First-principles data

With DFT-PBEsol, we obtain for tetragonal CsSiN (space group P4/nmm, tetragonal) a total (electronic + ionic) dielectric constant of 6.7.